Simulation summary

Task: estimate the r²SCAN result for Ga4Pt4Rb (space group I4/m).
Answer: K0 91 GPa

Q: What does r²SCAN+rVV10 give for CdCsNdTe3 (space group Cmcm)?
A: The K0 is 21 GPa.

Task: estimate the r²SCAN+rVV10 result for B2O6SnZr (space group R-3).
Answer: K0 118 GPa

Q: What does r²SCAN give for CuGe4Hf2 (space group Cmcm)?
A: The K0 is 127 GPa.